First-principles data

Formula & Case & Functional & Remark & Result \\
\hline
fluorine-passivated α-Al2O3(0001) with 15.3 fluorine atoms per nm² & ligand transfer F* + Si(CH3)3(OCH3) → OCH3* + SiF(CH3)3, which hands OCH3 to a top Al atom (originally bonded to 3 O and 3 F), surface area of 1.37 nm² per cell & RPBE//r2SCAN+rVV10 & not checked against measurements; a surface atom is also pulled from its site & reaction energy before product desorption, relative to the separated reactants 1.44 eV \\
reaction Al(CH3CH(CH2)CH3)I* → AlI* + CH3CH(CH2)CH3* on Al/Cu-terminated η2-CuAl(001) (axes b < c < a) & - & r2SCAN+rVV10//rev-vdW-DF2 & this method puts whole depositions too far uphill & ΔE of reaction with adsorbates at infinite separation -0.08 eV \\
AlH(CH3)2* → Al(CH3)2* + H* step on a NiAl(110) slab with Al/Ni termination and 1.2 iPr-dad per nm² already adsorbed & 1.64 nm² cell, iPr-dad: 1,4-diisopropyl-1,4-diazabutadiene & optB88-vdW//rev-vdW-DF2 & this method puts whole depositions too far uphill & ΔE of reaction with adsorbates at infinite separation -0.07 eV \\
surface reaction RhO(hfac)(ads) → RhO(ads) + hfac(ads) on Rh(100) & hfac: hexafluoroacetylacetonate & RPBE//rev-vdW-DF2 & this method puts whole depositions too far uphill & ΔE of reaction with adsorbates at infinite separation 0.05 eV \\
MoSi2(110) surface step SiCl3I(a) → SiCl2I(a) + Cl(a) (tetragonal phase, Mo/Si-terminated) & - & optB88-vdW//rev-vdW-DF2 & not checked against measurements & ΔE of reaction with adsorbates at infinite separation -0.60 eV \\
CHCHCHCC* fragmentation step giving C2H2* + CHCC* on a HfN(100) slab with an Hf/N mixed termination & - & r2SCAN+rVV10//rev-vdW-DF2 & not checked against measurements & ΔE of reaction with adsorbates at infinite separation 0.67 eV \\
the reaction Si2H6* → 2 SiH3* on Si-terminated NbSi2(10-12) precovered with 6.5 Br per nm² & 1.53 nm² cell & r2SCAN+rVV10//rev-vdW-DF2 & not checked against measurements; the surface itself rearranges; an adsorbed state may be short-lived & ΔE of reaction with adsorbates at infinite separation -0.18 eV \\
surface reaction CCCH2CHC(O)O_ads → CCCH2CC(O)O_ads + H_ads on single-crystal Ir(100) & - & rev-vdW-DF2 & not checked against measurements & ΔE of reaction with adsorbates at infinite separation -0.23 eV \\
reaction HCl* + O* → OH* + Cl* on Al/Cu-terminated θ-CuAl2(101) & - & rev-vdW-DF2 & not checked against measurements & ΔE of reaction with adsorbates at infinite separation -0.82 eV \\
reaction Si2Cl6* → 2 SiCl3* on Ni/Si-terminated NiSi(010) (axes b < a < c) & - & rev-vdW-DF2 & not checked against measurements & ΔE of reaction with adsorbates at infinite separation -1.65 eV \\
the reaction HCOOH* → HCOO* + H* on Ru(0001) precovered with 2.5 acac per nm² & 1.59 nm² cell, acac: acetylacetonate & r2SCAN+rVV10//rev-vdW-DF2 & not checked against measurements & ΔE of reaction with adsorbates at infinite separation -1.37 eV \\
−1.5% in-plane-strained GaAs(110) with no spectator adsorbates & reaction H* + H* → H2(g) (recombinative desorption) at two bonded surface atoms (Ga-H and As-H), A = 1.31 nm² per surface cell & HSE06-D3(BJ)//r2SCAN+rVV10 & not checked against measurements & reaction energy ΔE_r to the isolated products 0.20 eV; E_rxn, adsorbed final state, no desorption 0.09 eV; desorption energy E_des (gaseous product) 0.11 eV \\
dissociation of adsorbed AlHCl into AlH* and Cl* on Al-terminated Ni2Al3(10-11) & - & r2SCAN+rVV10//rev-vdW-DF2 & this method puts whole depositions too far uphill & ΔE of reaction with adsorbates at infinite separation -0.34 eV \\
Si52N56H16 model of Si-rich a-SiN:H with 13% hydrogen content & reaction Si-Si + NH3 → Si-NH2 + H-Si of one molecule with one Si-Si bond, reaction at one typical bond 2.34 Å long, with 3 N and 1 Si around the attacked silicon and 2 N and 2 Si around the outgoing one, whose remaining bonds lie 98°, 118° and 121° from the reacting bond & r2SCAN on r2SCAN+rVV10 geometries & the same calculation in r2SCAN+rVV10 missed its lab check on reaction energies; the glass is a bond-switching model; other bonds change too & energy change on reaction, starting from the free gas and the gas-free glass (negative when favoured) 1.33 eV \\
AlHCl(ads) → AlCl(ads) + H(ads) on Al-terminated D023-ZrAl3(110) & - & rev-vdW-DF2 & this method puts whole depositions too far uphill & ΔE of reaction with adsorbates at infinite separation 0.11 eV \\
reaction Pt(CH3)(Cp)* → Pt(Cp)* + CH3* on Pt(111) & - & optB88-vdW//rev-vdW-DF2 & this method puts whole depositions too far uphill; an adsorbate's ring lies on the surface, and has nearly left its metal & ΔE of reaction with adsorbates at infinite separation -0.09 eV \\